DFT results

| crystal | space group | case | theory | density of states within about 0.2 eV of the Fermi level [states/eV per atom] |
|---|---|---|---|---|
| GaSb | I-4m2 | (100) surface, 13.6 Å film | r²SCAN+D3(BJ) | 0.396 |